Calculated properties

At the harmonic transition-state theory on rev-vdW-DF2 level, the reaction SiBr* → Br* + Si* on Mo(110) precovered with 14.3 Si per nm² (1.12 nm² cell) (remark: this method missed its lab check on clean surfaces' barriers; the surface itself rearranges; a lower path, on which other bonds change too, may exist) shows a decadic logarithm of the forward rate coefficient in s⁻¹ at 200 °C of 5.6, a decadic logarithm of the forward rate coefficient in s⁻¹ at 300 °C of 6.8 and a decadic logarithm of the forward rate coefficient in s⁻¹ at 400 °C of 7.7.

According to harmonic transition-state theory on RPBE//rev-vdW-DF2, the loss of one H atom from adsorbed CH$_{2}$OH to the Ru(0001) surface, leaving CHOH* and H* has a decadic logarithm of the forward rate coefficient in s⁻¹ at 200 °C of 10.7, a decadic logarithm of the forward rate coefficient in s⁻¹ at 300 °C of 11.2, a decadic logarithm of the forward rate coefficient in s⁻¹ at 400 °C of 11.5 and a log10 k$_{b}$ (s⁻¹ per site, unit coverages) at 300 °C of 8.5.

At the harmonic transition-state theory on r2SCAN+rVV10//rev-vdW-DF2 level, the reaction Rh(acac)(cod)* → Rh(cyclo[CH2CH2CHCHCH2CHCHCH])(acac)* + H* on Rh(111) precovered with 5.1 H per nm² (1.57 nm² cell, acac: acetylacetonate, cod: 1,5-cyclooctadiene) (remark: the same calculation in rev-vdW-DF2 missed its lab check on clean surfaces' barriers; the slab's lower magnetic state isn't used; may be too fast, as any rise to the separated fragments isn't counted) shows a decadic logarithm of the forward rate coefficient in s⁻¹ at 200 °C of 5.3, a decadic logarithm of the forward rate coefficient in s⁻¹ at 300 °C of 6.6 and a decadic logarithm of the forward rate coefficient in s⁻¹ at 400 °C of 7.5.

According to harmonic transition-state theory on r2SCAN+rVV10//rev-vdW-DF2, the reaction C2H2* → 2 CH* on Al-terminated Al3Ta(110) (remark: the same calculation in rev-vdW-DF2 missed its lab check on barriers) has a decadic logarithm of the forward rate coefficient in s⁻¹ at 200 °C of 4.6, a decadic logarithm of the forward rate coefficient in s⁻¹ at 300 °C of 6.2, a decadic logarithm of the forward rate coefficient in s⁻¹ at 400 °C of 7.3, a log10 k$_{b}$ (s⁻¹ per site, unit coverages) at 300 °C of 7.2 and a common logarithm of the reaction probability per molecule striking the surface from the gas at 300 °C of 0.0.

According to harmonic transition-state theory on rev-vdW-DF2, *MoOI → *MoO + *I on t-MoSi$_{2}$(112) (tetragonal phase, Si-terminated) (remark: this method missed its lab check on barriers) has a decadic logarithm of the forward rate coefficient in s⁻¹ at 200 °C of 7.4, a decadic logarithm of the forward rate coefficient in s⁻¹ at 300 °C of 8.3, a decadic logarithm of the forward rate coefficient in s⁻¹ at 400 °C of 8.9 and a log10 k$_{b}$ (s⁻¹ per site, unit coverages) at 300 °C of 10.7.

At the harmonic transition-state theory on RPBE//rev-vdW-DF2 level, the carbon-depositing step CHCC* → CHC* + C* on the (211) face of iridium shows a decadic logarithm of the forward rate coefficient in s⁻¹ at 200 °C of -0.3, a decadic logarithm of the forward rate coefficient in s⁻¹ at 300 °C of 1.9, a decadic logarithm of the forward rate coefficient in s⁻¹ at 400 °C of 3.5 and a log10 k$_{b}$ (s⁻¹ per site, unit coverages) at 300 °C of -3.2.

According to harmonic transition-state theory on r2SCAN+rVV10//rev-vdW-DF2, the reaction SiH3N(C(CH3)(NCH(CH3)2))(CH(CH3)2)* → SiH2N(C(CH3)(NCH(CH3)2))(CH(CH3)2)* + H* on Ni/Si-terminated NiSi(111) (remark: the same calculation in rev-vdW-DF2 missed its lab check on barriers) has a decadic logarithm of the forward rate coefficient in s⁻¹ at 200 °C of 11.0, a decadic logarithm of the forward rate coefficient in s⁻¹ at 300 °C of 11.3, a decadic logarithm of the forward rate coefficient in s⁻¹ at 400 °C of 11.5, a log10 k$_{b}$ (s⁻¹ per site, unit coverages) at 300 °C of -3.1 and a common logarithm of the reaction probability per molecule striking the surface from the gas at 300 °C of 0.0.

At the harmonic transition-state theory on RPBE//rev-vdW-DF2 level, transfer of one H atom from adsorbed cyclo[CH$_{2}$CH$_{2}$CH$_{2}$CH$_{2}$CH$_{2}$] to the surface, giving cyclo[CH$_{2}$CH$_{2}$CH$_{2}$CH$_{2}$CH]*, on the aluminum-terminated (110) facet of Al$_{3}$Ti (remark: the reactant is unbound in this method, so this means little) shows a decadic logarithm of the forward rate coefficient in s⁻¹ at 200 °C of -5.2, a decadic logarithm of the forward rate coefficient in s⁻¹ at 300 °C of -2.2 and a decadic logarithm of the forward rate coefficient in s⁻¹ at 400 °C of -0.1.